When K2Pb(OH)6 (space group R-3) is calculated with r²SCAN, the K 3p orbital occupancy per atom is 6.0, the centre of gravity of the occupied K 3p states with respect to the top of the valence band is -11.06 eV, the Pb 6s orbital occupancy per atom is 0.9, the centre of gravity of the occupied Pb 6s states with respect to the top of the valence band is -6.85 eV, the Pb 6p orbital occupancy per atom is 1.0 and the centre of gravity of the occupied Pb 6p states with respect to the top of the valence band is -3.28 eV.